First-principles data

With ωB97M-V/SMD//B3LYP-D4, we obtain for the aqueous oxidation of the Si-Si bond of Si(OSiH3)3-SiH3 (a cluster model of silicon under its native oxide) by peracetic acid (1 M etchant, +3 explicit H2O, multi-step oxidation) (remark: this method missed its lab check) a G_rel of the reactant complex (RC) at 25 °C, with the infinitely separated reactants set to zero of 26.6 kJ/mol, a ΔG(INT) vs. separated reactants (adduct, 25 °C) of 72.0 kJ/mol, a relative free energy ΔG of transition state 2 (2 H transfers accompanying Si–O formation and rupture of Si–Si and O–O) at 25 °C with the separated reactants taken as zero of 85.5 kJ/mol and a ΔGPC relative to isolated reactants (T = 25 °C) of -522.0 kJ/mol.